Calculated properties

Nb<sub>2</sub>FeNiS<sub>2</sub> [Pm], Sb-on-Nb substitution (site 2 of 2), 25% Sb doping
functional: WC
remark: doubtful
near-Fermi-level density of states (DOS, window half-width ≈ 0.4 eV): 0.696 states/eV per atom

TaMo, (100) film, about 10 Å thick
functional: vdW-DF-cx
computed energy band gap: 0.00 eV

Mo<sub>2</sub>S<sub>3</sub>Se [Pmn2<sub>1</sub>], neutral S-on-Se antisite, 24-atom cell, μ<sub>i</sub> = μ<sub>i</sub>(pure element)
functional: PBE+D3(BJ)
defect formation energy: -0.52 eV

TiCo2Be [Fm-3m], (110) surface, 7.9 Å film
functional: GGA-PBE
computed energy band gap: 0.00 eV

Ga<sub>2</sub>TeS, free-standing 2D crystal
functional: r²SCAN
remark: doubtful
ionisation energy: 5.66 eV

InS, free-standing 2D crystal
functional: GGA-PBEsol
ionisation energy: 6.25 eV

rhombohedral Al<sub>4</sub>C<sub>3</sub>, neutral missing C atom (5-fold site), (0001) biaxial strain ε = +1.5%, 49-atom cell, Al-rich limit
functional: MACE-MPA-0 (machine-learned potential)
defect formation energy: 0.72 eV

WSeTe [P-6m2], neutral Se-on-Te antisite, 24-atom cell
functional: PBE+D3(BJ)
computed maximum bandgap in the neighbourhood of the Fermi energy: 0.768 eV
computed E<sub>gap</sub> (HOMO-LUMO): 0.768 eV

NiZnSn<sub>8</sub> [C222]
functional: PET-OMat-S (machine-learned potential)
lowest optical-branch frequency at the BZ center (negative for an imaginary mode): 38.78 cm⁻¹

Ga<sub>2</sub>Al<sub>2</sub>GeO<sub>8</sub> [C2/m], neutral missing O atom (next to 2 Al and 1 Ge), 39-atom cell, μ<sub>i</sub> = μ<sub>i</sub>(pure element)
functional: r²SCAN
defect formation energy: 5.63 eV

YNbO<sub>4</sub> [P2<sub>1</sub>], neutral Cu interstitial, 24 atoms per supercell
functional: GGA-PBE
total spin moment per cell: 1 μB
largest atomic spin magnetic moment: 0.307 μB

CaCu5-type GdCo<sub>5</sub>
functional: GGA-PBEsol
near-Fermi-level density of states (DOS, window half-width ≈ 0.4 eV): 1.501 states/eV per atom
spin polarisation of the electronic states near the Fermi level: -64.66 %
largest atomic spin magnetic moment: 6.649 μB

Ta<sub>3</sub>Hf<sub>2</sub>C<sub>5</sub> [I4/mmm], O-on-C substitution (next to 6 Ta), 20% O doping
functional: r²SCAN
a: 3.202 angstrom
c: 22.72 angstrom
mean distance between the dopant and its 6 nearest neighbours: 2.300 angstrom
relative change in volume per atom: 0.243 %

Zn6SSe5 [Cm]
functional: GGA-PBE
polycrystalline transverse sound velocity: 2.389 km s⁻¹
elastic Debye temperature θ<sub>D</sub>: 279.1 K

rock-salt NbC [Fm-3m], (001) surface, 11.1 Å film
functional: GGA-PBEsol
mean distance to the closest neighbouring atom: 2.169 angstrom
extent of the slab's atomic coordinates along the surface normal: 9.004 angstrom
smallest interatomic separation: 2.088 angstrom

RbLiF<sub>2</sub> (001) [C2/c], 11.6 Å thick layer
functional: HSE06@PBE
ionisation energy: 7.82 eV